At the r²SCAN level, ordered CsAlSe1.5S0.5 in Pm shows a static permittivity of 7.0.
At the optB88-vdW level, In3 Pd1 Pt2 Zn3 Zr3 in Imm2 (at 20 GPa) shows a density of states within about 0.4 eV of the Fermi level of 0.338 states/eV per atom.
According to HSE, Ba1 I1 S1 in C2/m has a calculated band gap of 2.58 eV.
According to r2SCAN+rVV10, Ag1 Br1 Ca1 Se1 in R-3m (on the lattice of CaAgSeI) has a calculated smallest direct gap of 2.071 eV.
According to MACE-MPA-0 (machine-learned potential), Ga1 Ge1 K1 S4 in I-4 (on the lattice of KGaSnS4) (remark: without LO-TO splitting) has a top optical phonon of 336 cm-1.
At the SevenNet-0 (machine-learned potential) level, Ag3 Bi1 Se4 in C2/m shows a volume of 23.9 Å³/atom.
According to DFT-LDA, GeSiC in P3m1 (at 12 GPa) has a density of states within about 0.2 eV of the Fermi level of 0.191 states/eV per atom.
At the GGA-PBEsol level, As4 Ga5 N1 in Imm2 (remark: without LO-TO splitting) shows a top optical phonon of 561 cm-1.
According to GGA-PBEsol, BeAgAuGeO4 in I-4 has a volume of 11.8 Å³/atom.
At the GGA-PBEsol level, CaTiPt2Al in I-4m2 shows an elastic constant C33 of 198.9 GPa, an elastic constant C44 of 34.82 GPa, a Drude plasma energy (mean over directions) of 3.275 eV, a Drude plasma energy (in the basal plane) of 3.521 eV, a Drude plasma energy (along c) of 2.718 eV and a resistivity times mean free path, ρλ (mean over directions) of 14.33 10⁻¹⁶ Ω m².
At the MS2 level, Cu7 P1 in Fm-3m shows a density of states within about 0.2 eV of the Fermi level of 0.315 states/eV per atom.
Measurements on unstrained WSe2 (2H, P63/mmc) find a band gap of 1.2 eV (bulk, indirect). According to HISS, 2H-WSe2 (+2.4% shear strain between [11-20] and [1-100]) has a calculated band gap of 1.59 eV.